TM run on HfTe in P-6m2, (11-20) surface, 11.1 Å film (remark: doubtful: it includes the strain energy of another functional's geometry) finished: surface energy σ = 1.4 J m-2
SevenNet-0 (machine-learned potential) run on (100)-oriented stannite Cu2HgSiTe4 surface in I-42m, 12.2 Å slab finished: surface energy σ = 0.3 J m-2
PET-OMat-S (machine-learned potential) run on (0001)-oriented YZr3 surface in P63/mmc, 5.2 Å slab finished: surface energy σ = 1.1 J m-2
PBEsol run on (110)-oriented Heusler CeCu2In surface, 7.0 Å slab finished: surface energy σ = 1.3 J m-2
vdW-DF run on (11-20)-oriented Sr2IrZn surface in R3m, 15.1 Å slab (remark: doubtful: it includes the strain energy of another functional's geometry) finished: surface energy σ = 0.8 J m-2
HSE12s run on (11-20)-oriented TaCoNiSi3 surface in R3m, 7.7 Å slab (remark: doubtful: it includes the strain energy of another functional's geometry) finished: surface energy σ = 2.2 J m-2
LDA run on (11-20)-oriented Mg5Zn surface in P-6m2, 7.8 Å slab (remark: doubtful: it includes the strain energy of another functional's geometry) finished: surface energy σ = 0.8 J m-2
HSE06 run on (100)-oriented EuGa2Al2 surface in I4/mmm, 8.4 Å slab (remark: doubtful: it includes the strain energy of another functional's geometry) finished: surface energy σ = 0.9 J m-2
LDA run on (100)-oriented Co2Cu5 surface in Immm, 6.1 Å slab (remark: doubtful: it includes the strain energy of another functional's geometry) finished: surface energy σ = 2.8 J m-2
HSE06 run on (001)-oriented Al2MoO6 surface in P42/mnm, 12.9 Å slab finished: surface energy σ = 1.4 J m-2
HSE06 run on (001)-oriented pyrite PdN2 surface, 4.8 Å slab (remark: doubtful: it includes the strain energy of another functional's geometry) finished: surface energy σ = -1.1 J m-2
optB88-vdW run on (101)-oriented Hf2MoSi2 surface in P4/mbm, 11.4 Å slab (remark: doubtful: it includes the strain energy of another functional's geometry) finished: surface energy σ = 2.6 J m-2